Calculated properties

We ran transition-state theory on RPBE//r2SCAN+rVV10 on the etch step (*O)3Si(NH2) + HCl(g) → (*O)2SiCl(NH2) + *OH (HCl breaking the Si-O back bond) on hydroxylated (101) face of α-cristobalite (SiO2) bearing 4.9 Q³ silanols per nm² (1.63 nm² cell) (remark: r2SCAN+rVV10 missed its lab check on barriers; a higher saddle may lie on the way; a proton is already shared or passed in the adsorbed state) and found that its log₁₀ of the surface reaction rate constant k (s⁻¹) from the adsorbed state at 25 °C is -22.4, its log₁₀ of the surface reaction rate constant k (s⁻¹) from the adsorbed state at 250 °C is -7.3 and its log₁₀ of the surface reaction rate constant k (s⁻¹) from the adsorbed state at 600 °C is 0.8.
When Pt substituting for one N atom 0.8 Å below the N-terminated (10-11) surface of TaN in the ε phase (Pt relaxes off the site) is calculated with rev-vdW-DF2 (remark: this method missed its lab check on pure metals), the substitutional energy of Pt in place of N (Pt from bulk Pt, N to NH3 gas − 3/2 H2) is 1.18 eV and the segregation energy ΔE_seg referenced to a like site 4.8 Å beneath the surface (negative values favour this site) is -5.71 eV.
When the acid dissociation [Ca(NH2OH)(H2O)7]²⁺ ⇌ [Ca(NH2OH)(OH)(H2O)6]⁺ + H⁺ in water (ligand, in any protonation state: hydroxylamine) is calculated with ωB97M-V/SMD//B3LYP-D4 with 12 explicit outer waters (remark: this method missed its lab check; the method's mean absolute error on like measurements is 1.6 log units), the acidity constant pK_a at 25 °C is 10.8 and the standard-state reaction Gibbs free energy (25 °C) is 61.7 kJ/mol.
We ran optB86b-vdW on r2SCAN geometries on vacancy-assisted Ni migration in TiSi (titanium monosilicide) (space group No. 62) (on Ti's site, paired with a vacancy of Ti, axes b < c < a) (remark: not checked against measurements; activation energies built on it missed their lab check) and found that its energy barrier for migration parallel to [010] is 3.13 eV, its upper bound on the migration barrier for three-dimensional diffusion is 3.58 eV and its energy of the highest solute–vacancy exchange transition state above the lowest-energy solute–vacancy pair is 0.86 eV.
We ran DFT-r2SCAN on Fe on Ga's site next to Si on Ga's site in wurtzite GaN (space group P63mc) (charge 0, C1 symmetry, local vibrational mode: the 5th highest of 8, mostly of atoms other than the defect's Si, in a phonon gap) (remark: its lab check passed, but had no case like this) and found that its ²⁸Si→³⁰Si isotope shift of the harmonic frequency for the defect's Si atom is -0.7 1/cm and its isotopic shift in harmonic frequency on replacing ¹⁴N with ¹⁵N at a site 1.74 Å from the defect's Si is -9.1 1/cm.
When an N atom (bonded to 3 H, and to Ge of the surface) of intact adsorbed NH3 on clean Ge(100)-p(2×2) surface with asymmetric dimers (coverage 0.78 per nm²) is calculated with HSE06 ΔSCF on r2SCAN+rVV10 geometries (remark: not checked against measurements), the ΔBE(N 1s) vs. gas-phase NH3 (reference N bonded to 3 H) is 0.64 eV.
We ran r2SCAN+rVV10 on an I atom (bonded to Si, and to Ru of the surface; one of 3 alike) of intact adsorbed SiI4 on Ru(0001)-p(2×2)-O (θ = 1/4, hcp sites) (coverage 0.99 per nm²) (remark: at best metastable, as a reacted form is lower) and found that its iodine–silicon bond length is 2.70 Å, its adsorbate–surface I–Ru bond length is 2.76 Å and its z − z(top heavy atom of the adsorbate-free surface) is 1.6 Å.
When a Ca substitutional on Al adjacent to a N substitutional on O (Ca_Al–N_O) in α-alumina (space group No. 167) (in its lowest form at each charge) is calculated with DFT-r2SCAN (remark: not checked against measurements), the relaxation volume ΔV_rel of the -1 charge state, Fermi energy at the valence band edge is 14.9 Å^3 and the relaxation volume at charge -1, Fermi level at the bottom of the conduction band is 7.0 Å^3.
When a F substitutional on C adjacent to a vacant C site (F_C–Va_C) in 4H-silicon carbide (on the quasi-cubic site of C and the quasi-cubic site of C, net spin 0 μB at charge +1 and 1 μB at charge 0, in a metastable form at charge +1) is calculated with HSE06 + one-dimensional multiphonon theory (remark: one vibration describes it poorly; other routes probably dominate; such values missed their lab check badly, and real capture can be far faster), the hole-capture cross section of the 0 charge state at 300 K, direct multiphonon process is 6.6e-24 cm², the hole-capture cross section of the 0 charge state at 150 K, direct multiphonon process is 4.8e-24 cm², the hole-capture cross section of the 0 charge state at 450 K, direct multiphonon process is 1.3e-23 cm², the Cp (300 K, direct multiphonon capture, defect charge q = 0 before capture) is 6e-17 cm³/s and the Ea(σp) near 300 K, q = 0 before capture is 0.03 eV.
We ran DFT-PBEsol on a random distribution of Ge on the Al sublattice of RuAl (ruthenium aluminide) (space group No. 221) (25.0 per 100 lattice sites, or 50% of the Al sites) and found that its theoretical density is 9.42 g/cm³ and its ΔV/V0 vs. the defect-free crystal with equal site count (uncertainty ≥ 0.5 percentage points) is 0.8 %.
We ran rev-vdW-DF2 with HSE06 band edges on Sr on In's site in zinc-blende InSb (space group F-43m) (with the pure elements as reservoirs) (remark: an unsure finite-size correction; not checked against measurements) and found that its formation energy (EF = Eg/2) is -0.20 eV and its favoured charge state with the Fermi energy at the middle of the band gap is -1 e.
When gaseous Rh(NH2)2F4 is calculated with ωB97M-V//ωB97X-D3(BJ) (remark: the doublet is spin-contaminated, so the true gap may be twice this), the relative energy of the doublet state with respect to the quartet is 43.7 kJ/mol.
We ran RPBE//rev-vdW-DF2 on N atom adsorbed on Mo(110) at a CH2CHCHCH2 precoverage of 1.8 nm⁻² (1.12 nm² cell) (remark: the same calculation in rev-vdW-DF2 missed its lab check on clean surfaces; the layer has a lower arrangement that the search missed) and found that its formation energy ΔEf with respect to gaseous NH3 and H2 is -0.68 eV and its ΔΔE_ads vs. clean surface (positive = weaker binding) is -0.10 eV.
We ran HSE06 on r2SCAN geometries on a Zn atom (bonded to 4 O; 3.18 Å from the defect) at an O vacancy holding one H (charge +1; as H on metal; the missing O was bonded to 2 Ga and 1 Zn; nearest metals Ga at 1.9 Å, Ga at 2.0 Å, Zn at 2.6 Å, Zn at 3.0 Å and Zn at 3.4 Å) in amorphous gallium zinc oxide with an atomic Ga:Zn ratio of 1:5 (remark: such values missed their lab check; a learned potential made the glass) and found that its nuclear quadrupole coupling constant C_Q of ⁶⁷Zn is -11.8 MHz.
When the surface reaction H2O(ads) → OH(ads) + H(ads) on Al/Rh-terminated RhAl(110) initially covered with AlCl at 3.0 per nm² (1.01 nm² cell) is calculated with harmonic transition-state theory on RPBE//rev-vdW-DF2 (remark: the search may have missed a lower arrangement of the layer), the log10 of the forward rate coefficient in s⁻¹ at 200 °C is 6.4, the log10 of the forward rate coefficient in s⁻¹ at 300 °C is 7.5, the log10 of the forward rate coefficient in s⁻¹ at 400 °C is 8.2 and the log10 of the reverse reaction rate per site in s⁻¹ at unit coverages and 300 °C is 4.6.
We ran r2SCAN + transition-state theory with a kT/h prefactor on an O vacancy near the amorphous SiO2/β-Ga2O3(-201) interface (1.0 Å into the β-Ga2O3 from interface 1, total charge +2, reaction: H in the O vacancy + H on a nearby anion → the vacancy + H2) (remark: one path at one site in one model; not checked against measurements) and found that its log₁₀ of the forward reaction rate (s⁻¹) including zero-point energy at 125 °C is -14.8 and its log₁₀ of the forward reaction rate (s⁻¹) including zero-point energy at 400 °C is -3.2.
We ran DFT-PBEsol on the band of the antisymmetric C-H stretch of CH3 bonded to In (4 modes per cell) at the reacting site after the step InMe3 → InMe2* + Me* on bare Rh(111) (1.0 nm² cell) (remark: the product may have lower forms) and found that its average interatomic distance in the bonds that stretch is 1.101 Å.
We ran HISS on a B substitutional on Si adjacent to a C substitutional on Si (B_Si–C_Si) in β-silicon nitride (space group No. 176) (net spin 1 μB at charge 0 and 0 μB at charge -1, in a metastable form at charge -1) (remark: the pair isn't bound at some charges; such barriers missed their lab check, and real ones can be far lower) and found that its non-radiative hole-capture barrier by Marcus theory, starting from charge state -1 is 0.35 eV.
We ran TASK on O vacancy with added H near the amorphous La2O3/amorphous SiO2 interface (0.5 Å into the amorphous La2O3 from interface 1) (remark: one site in one model; shallow levels aren't counted; the passivant doesn't stay bonded at the defect; a nearby site is lower; a lower state of another sort isn't counted; includes a wider rearrangement of the stack) and found that its preferred charge state for a Fermi level at the valence band top of amorphous La2O3 is 3 e and its q(EF = E_CBM), a-La2O3 is -1 e.
We ran DFT-r2SCAN on an O atom (bonded to 1 In and 3 Zn; 2.77 Å from the defect) at an O vacancy (charge 0; the missing O was bonded to 4 Zn; nearest metals Zn at 1.2 Å, Zn at 1.5 Å, Zn at 2.6 Å, Zn at 3.0 Å and Zn at 3.0 Å) in amorphous indium zinc oxide with an atomic In:Zn ratio of 1:3 (remark: not checked against measurements; a learned potential made the glass; it may ionize in a larger cell; includes a lasting rearrangement of the glass; with the core hole its sign may differ) and found that its initial-state O 1s binding energy relative to the average for oxygen in the defect-free film is -0.31 eV and its initial-state contribution to the O 1s binding energy shift, referenced to the same atom with no defect present is -0.03 eV.
When a free-standing (001) film of 6 cation layers cut from monoclinic (P21/c) Hf0.5Zr0.5O2 (Hf and Zr in alternate planes, 2×1 cell, bare, doped with 1 N for O and 1 F for O per 53 Å² cell, dopants in the middle layers) is calculated with r2SCAN+rVV10 (remark: not checked against measurements; its sign can depend on which middle layer the dopants took), the doping-induced change in the vacuum-level step (face with the higher undoped vacuum level minus face with the lower) is 0.42 eV.
We ran DFT-r2SCAN on a Ga atom (bonded to 4 O; 3.74 Å from the defect) at an O vacancy holding one H (charge -1; as H on metal; the missing O was bonded to 1 In and 2 Zn; nearest metals Zn at 1.6 Å, Zn at 1.8 Å, In at 1.8 Å, Zn at 2.8 Å and In at 2.9 Å) in amorphous mixed oxide of indium, gallium and zinc in the atomic proportions 1:1:4 (remark: such values missed their lab check; a learned potential made the glass; metals trap two of the electrons, and in HSE06 such forms are almost never as stable as charge +1; the sign means little, as η is near 1) and found that its ⁷¹Ga NMR quadrupolar coupling parameter C_Q is 12.9 MHz and its asymmetry parameter of the nuclear quadrupole interaction is 0.98.
When the homogeneous gas-phase protolytic reaction between Ta(CH3O)4(NH2) and NH3 producing Ta(CH3O)3(NH2)2 and CH3OH is calculated with PW6B95-D3(BJ)//ωB97X-D3(BJ) (remark: the same calculation in ωB97M-V missed its lab check on activation energies; the saddle lies below the separated products), the enthalpy of activation at 298 K (singlet pathway, from separated reactants) is 22.6 kJ/mol.
When an In atom (bonded to 6 O at 2.03 to 2.48 Å) in amorphous In-Ga-Zn oxide (In:Ga:Zn = 3:2:1) (defect-free, quenched sample 5) is calculated with r2SCAN with semicore states (remark: such values missed their lab check, which had only other elements; a learned potential made the glass), the quadrupole coupling constant C_Q of ¹¹⁵In is 310 MHz.
When the gas-phase protolysis Al(CH3)ClF + HF → AlClF2 + CH4 is calculated with ωB97X-D3(BJ), the Al–C interatomic distance for the bond that reacts in the first reactant is 1.92 Å, the Mayer bond order of the reacting Al-C bond in the first reactant is 1.13, the Al Hirshfeld charge (first reactant) is 0.64 e, the separation between the H and F atoms of the second reactant's reacting bond is 0.93 Å and the Mayer bond order (MBO) of the reactive H–F bond in the second reactant is 0.97.
When an O atom (bonded to 3 Ga; 3.88 Å from the defect) at an O vacancy (charge 0; the missing O was bonded to 3 Ga; nearest metals Ga at 1.4 Å, Ga at 1.7 Å, Ga at 2.8 Å, Ga at 3.1 Å and Ga at 3.3 Å) in amorphous In-Ga oxide (In:Ga = 1:5) is calculated with DFT-r2SCAN (remark: such values missed their lab check; a learned potential made the glass; includes a lasting rearrangement of the glass), the ¹⁷O quadrupole coupling C_Q (eQV_zz/h) is 6.15 MHz and the asymmetry parameter of the nuclear quadrupole interaction is 0.34.
We ran B3LYP-D4/C-PCM on the first transition state in the aqueous cleavage of the Ge-Ge bond of Ge(OH)2-Ge on an edge of a ten-atom cage cut from germanium and capped with H, as on a (100) face (a cluster model of germanium) by OH⁻ (3 further explicit waters, etchant at 1 mol/L, associative path; at this point: Ge-O forms) and found that its distance between the central Ge and the leaving Ge is 2.452 Å, its imaginary frequency magnitude is 56 1/cm, its d(Ge–O) of the forming bond is 2.879 Å and its ∠(incoming group···central atom–leaving group) is 87 °.
We ran rev-vdW-DF2 on CH3O(ads) → CH3(ads) + O(ads) on HfN(100) with mixed Hf/N termination (remark: this method missed its lab check) and found that its activation energy (Ea) relative to the adsorbed reactant state is 1.99 eV.
When a N substitutional on O adjacent to a N substitutional on O (N_O–N_O) in rock salt magnesium oxide (charge -1, spin 1/2, about D2h symmetry, nucleus: O with 6 Mg at 2.08 to 2.14 Å, 3.02 Å from the atom with the most spin, mean of 8 alike) is calculated with DD-PBE0 on HSE06 geometries, the ¹⁷O Fermi contact term is -0.45 MHz, the ¹⁷O anisotropic hfi parameter (A∥ − a)/2 is -0.78 MHz, the CQ(¹⁷O) is 0.22 MHz and the atomic spin population (Voronoi partitioning) is 0.003 electrons.
When an ordered monolayer of the phosphonic acid C18H39O3P (R-PO(OH)2 → RPO3H* + ½ H2, R = octadecyl) on bare WC(0001), ending in W (4.55 molecules per nm², 1 per cell) is calculated with rev-vdW-DF2 (remark: this kind of calculation missed its lab check; such tilts were far too large), the tail-group tilt (from surface normal) is 38 °.
When an Ir substitutional on Zr (Ir_Zr) in monoclinic zirconia (space group No. 14) (charge +2, spin 3/2, about C1 symmetry, nucleus: O with 1 Ir at 1.87 Å and 2 Zr at 2.18 to 2.25 Å, 1.87 Å from the atom with the most spin) is calculated with PBEsol on HSE06 geometries, the ¹⁷O Fermi contact term is -4.50 MHz, the ¹⁷O anisotropic hfi parameter (A∥ − a)/2 is 7.33 MHz, the CQ(¹⁷O) is -4.62 MHz and the atomic spin population (Voronoi partitioning) is 0.281 electrons.
When Si(NH2)3–NHBH2 + H2O (aqueous Si–N cleavage assisted by H3PO4, SiBN cluster model) (3 further explicit waters, etchant at 1 mol/L, an alternative to the lowest path found, associative path) is calculated with r2SCAN-D4/SMD//B3LYP-D4 (remark: this method missed its lab check; ωB97M-V's Si-N barriers are far below those from measured etch rates), the activation free energy at 25 °C (largest rise from the reactants or any earlier minimum) is 94.3 kJ/mol.